According to PBEsol on HSE06 geometries, the (S_O–Y_Hf) defect complex in monoclinic HfO₂ (charge 0, spin 1/2, on the O site with 3 Hf at a mean 2.08 Å, about C1 symmetry, nucleus: Hf with 6 O at 2.05 to 2.24 Å and 1 S at 2.44 Å, 2.44 Å from the atom with the most spin) (remark: this charge is never the stable one; the isotropic part lacks core polarization) has a ¹⁷⁷Hf isotropic hyperfine parameter a_iso of 8.64 MHz and an axial part (A∥ − A_iso)/2 of the ¹⁷⁷Hf hyperfine tensor of 3.09 MHz.